Relaxed structures from a DFT study of the aqueous cleavage of the Ti-N bond of TiF3-NHTi(OH)3 (a cluster model of the oxidised surface of a nitride of Ti) by HF2⁻; 3 further explicit waters

They can include metastable forms and fragments. Learned potentials proposed many of the starting structures.

The reactants' complex (5 F, 11 H, 1 N, 6 O and 2 Ti atoms, charge -1, singlet), relaxed in B3LYP-D4 in a continuum of water:
25
pbc="F F F"
O 3.224 -0.248 0.127
Ti 1.632 0.413 -0.414
O 1.88 2.05 -1.105
O 0.633 -0.591 -1.537
N 0.52 0.63 1.245
Ti 0.084 -1.236 2.278
F -0.719 -2.153 3.688
F 1.446 -0.653 3.407
F -1.636 -0.939 1.543
F 0.503 -3.178 -0.94
F -0.284 3.012 -2.381
O 0.807 -2.382 1.253
O -1.497 0.977 -2.232
O -2.911 0.888 0.036
H 3.357 -1.178 0.378
H 1.152 2.496 -1.608
H 0.553 -1.576 -1.45
H -0.354 1.107 1
H 0.64 -2.854 0.084
H 1.015 1.246 1.9
H -0.858 2.11 -2.311
H -2.062 0.96 -1.407
H -0.796 0.299 -2.069
H -2.498 0.192 0.597
H -3.832 0.609 -0.082

An intermediate (5 F, 11 H, 1 N, 6 O and 2 Ti atoms, charge -1, singlet), relaxed in B3LYP-D4 in a continuum of water:
25
pbc="F F F"
O -3.042 0.71 -2.137
Ti -1.597 0.382 -1.075
O -0.571 1.833 -0.881
O -2.177 -0.396 0.418
N -0.431 -0.974 -2.017
Ti 1.401 -1.781 -1.128
F 2.953 -2.496 -0.435
F 1.585 -2.735 -2.679
F 0.278 -2.978 -0.294
F 2.201 -0.238 -1.744
F -0.654 -0.917 2.358
O 1.119 -0.674 0.594
O -0.047 1.436 3.336
O 1.268 1.982 1.056
H -3.046 1.404 -2.818
H 0.111 1.998 -0.174
H -1.616 -0.606 1.239
H 0.43 -0.859 1.315
H -1.009 -1.791 -2.246
H -0.866 1.941 3.45
H 1.343 0.287 0.662
H -0.335 0.534 3.027
H 2.021 2.586 1.138
H 0.832 1.922 1.95
H -0.148 -0.571 -2.917

An intermediate (5 F, 11 H, 1 N, 6 O and 2 Ti atoms, charge -1, singlet), relaxed in B3LYP-D4 in a continuum of water:
25
pbc="F F F"
O 1.238 -0.701 -2.588
Ti 1.243 -0.297 -0.84
O 1.112 1.513 -0.591
O 2.606 -1.092 0.007
N -0.419 -1.018 0.024
Ti -1.262 -0.166 1.895
F -2.464 -1.568 1.845
F -2.33 0.847 0.743
F -1.992 0.516 3.437
F 0.002 -1.251 2.763
F 0.041 1.197 1.846
O 2.694 -0.839 2.671
O -1.478 1.95 -1.671
O -0.924 0.317 -3.806
H 2.888 0.068 2.953
H 0.89 1.733 0.341
H 2.743 -0.966 0.992
H -1.183 -0.972 -0.66
H -0.28 -2.015 0.222
H 1.727 -0.945 2.801
H -1.608 -0.359 -3.93
H -0.542 1.981 -1.377
H 0.468 -0.353 -3.129
H -1.241 0.874 -3.049
H -1.928 1.547 -0.902

An intermediate (5 F, 11 H, 1 N, 6 O and 2 Ti atoms, charge -1, singlet), relaxed in B3LYP-D4 in a continuum of water:
25
pbc="F F F"
O 0.597 -1.125 -1.933
Ti 1.067 0.85 -0.978
O -1.148 0.944 -0.953
O 1.212 2.304 0.117
N 0.751 -0.362 0.779
Ti -0.446 0.026 2.507
F 0.65 -1.135 3.445
F 0.72 1.473 2.756
F -1.531 -1.382 1.878
F -1.438 0.319 4.059
F -1.602 1.227 1.579
O 0.816 1.63 -2.661
O 2.847 0.409 -1.173
O -1.819 -1.732 -0.828
H -0.085 1.791 -2.98
H -1.419 1.174 -0.03
H 1.113 2.197 1.085
H 0.549 -1.325 0.5
H 1.705 -0.404 1.151
H -1.813 -1.742 0.154
H -2.557 -2.294 -1.109
H 3.121 -0.336 -1.73
H 0.536 -1.05 -2.898
H -0.258 -1.526 -1.639
H -1.57 0.068 -1.099

An intermediate (5 F, 11 H, 1 N, 6 O and 2 Ti atoms, charge -1, singlet), relaxed in B3LYP-D4 in a continuum of water:
25
pbc="F F F"
O -3.145 1.006 0.003
Ti -1.521 0.756 0.113
O -0.553 2.386 0.207
O -1.291 0.447 2.13
N -1.105 -1.307 -0.138
Ti 0.885 -2.073 -0.347
F 2.617 -2.684 -0.618
F 0.164 -3.576 -1.105
F 0.76 -2.668 1.38
F 0.915 -1.1 -1.969
F 1.021 0.326 2.819
O 1.614 -0.347 0.497
O 1.912 1.991 -0.74
O -1.017 0.675 -1.976
H -1.81 -0.249 2.561
H -1.008 3.24 0.243
H 1.002 2.279 -0.458
H 1.415 -0.083 1.464
H -1.52 -1.803 0.656
H 1.871 1.927 -1.706
H 1.771 0.489 -0.029
H -0.296 0.385 2.484
H -0.801 1.535 -2.37
H -0.244 0.082 -2.145
H -1.634 -1.632 -0.955

The products' complex (5 F, 11 H, 1 N, 6 O and 2 Ti atoms, charge -1, singlet), relaxed in B3LYP-D4 in a continuum of water:
25
pbc="F F F"
O 0.242 -2.357 2.227
Ti 0.9 -0.709 1.568
O 0.689 1.376 0.774
O 2.402 -0.544 2.255
N -0.206 0.356 3.197
Ti -0.668 1.071 -2.974
F -1.756 1.074 -1.422
F 0.766 1.626 -1.876
F -1.975 0.163 -3.896
F -1.224 2.75 -3.415
F 0.492 0.968 -4.405
O 1.308 -1.209 -0.279
O -0.033 -0.868 -2.389
O -1.417 -0.63 0.642
H 0.508 -1.004 -1.512
H 0.762 1.472 -0.205
H -1.656 -1.504 0.302
H -1.202 0.416 2.975
H 0.123 1.311 3.358
H 2.247 -1.221 -0.517
H 0.766 -2.833 2.887
H -0.701 -1.569 -2.426
H -0.128 -0.14 4.089
H 1.304 2.021 1.157
H -1.543 -0.018 -0.116

The reactants' complex (5 F, 11 H, 1 N, 6 O and 2 Ti atoms, charge -1, singlet), relaxed in B3LYP-D4 in a continuum of water:
25
pbc="F F F"
O 1.925 -0.396 -1.25
Ti 0.527 0.912 -1.23
O 1.287 2.281 -1.727
O -0.566 0.491 3.539
N 0.455 0.88 0.864
Ti -0.598 -0.835 1.621
F -1.595 -1.896 2.778
F 1.034 -1.451 2.24
F -2.148 0.229 1.241
F 4.278 -0.16 -1.712
F -1.813 -1.784 -2.066
O -0.63 -1.713 0.093
O -1.493 1.567 -0.884
O -0.444 0.065 -2.863
H 1.685 -1.288 -0.948
H 3.287 -0.266 -1.513
H -0.805 -0.019 4.329
H 0.047 1.743 1.235
H -1.167 -1.771 -0.788
H 1.415 0.852 1.22
H 0.281 0.912 3.756
H -1.926 1.11 -0.116
H -2.106 1.51 -1.635
H 0.125 -0.229 -3.592
H -1.054 -0.745 -2.592
